PET-MAD scaled to r2SCAN, in a cluster expansion on structures that the potential relaxed and DFT didn't run on rhombohedral Ti₃Nb₂C₃N₂ [R3̄m, rhombohedral], pair: C N (remark: or higher, for two elements that lie mostly apart) finished: temperature of full disorder by a learned potential's cluster expansion, scaled to DFT = 4000 K